Simulation summary

Cu2BiSbS4 in P2_1/m, No. 11 by HSE06 hybrid DFT -> theoretical E_g 1.24 eV
cubic strontium titanate by HSEsol -> theoretical E_g 3.13 eV; vs measured: band gap 3.2 eV (bulk)